DFT results

| Crystal | System | Functional | Remark | Mean QTAIM charge of the cations in cation plane 7 [e] | Mean QTAIM charge of the cations in cation plane 8 [e] |
|---|---|---|---|---|---|
| zero-bias MIM junction of FE Hf0.5Zr0.5O2(001) (Pca2_1) with W(110) on both sides | 8 cation planes thick, ordered alloy, bcc W strained to fit the film, abrupt single-domain model, polarization counted from cubic fluorite, with 1/2 O removed for each outermost cation at its top interface, polarized toward the top interface, planes counted from the interface that the polarization points away from | r2SCAN+rVV10 | not checked against measurements | 2.65 | 2.09 |